DFT results

AlBAs2 (space group P-4m2, no. 115), +0.5% strain applied along the [100] axis by PBEsol on HSE06 bands + spin-orbit coupling → average μe perpendicular to the stress direction at T = 300 K 175.3 cm² V⁻¹ s⁻¹